DFT results

Q: What does transition-state theory on r2SCAN+rVV10 give for MoCl5 adsorbed on a full inhibitor layer of butylphosphonic acid (bound by BuPO3H2 → PC4H10O3* + ½ H2; 5.9 per nm²) on bare Mo(110) (1.54 nm² cell) (remark: not checked against measurements; each molecule is taken to wait as the bound ion; the adsorbed precursor is ionized, so this holds only at about one per cell; with estimated vibrations)?
A: The activation energy of non-dissociative desorption at 400 °C (Arrhenius) is 1.50 eV, the lg(A/s⁻¹) for desorption of the undissociated molecule, T = 400 °C is 16.8, the log10 of the rate coefficient for molecular desorption in s⁻¹ at 250 °C is 2.3, the log10 of the rate coefficient for molecular desorption in s⁻¹ at 400 °C is 5.6 and the log10 of the rate coefficient for molecular desorption in s⁻¹ at 550 °C is 7.6.